Simulation summary

According to PET-OMAD-S (machine-learned potential), ZnTlAlSe3Te (P1) has a VRH shear modulus G of 18.49 GPa, a Young's modulus E in the Hill approximation of 46.86 GPa, an isotropic Poisson ratio (VRH) of 0.267, a longitudinal acoustic velocity (polycrystalline average) of 3.157 km/s, a transverse elastic wave velocity in the polycrystal of 1.780 km/s and a Debye temperature from elastic wave velocities of 196.8 K.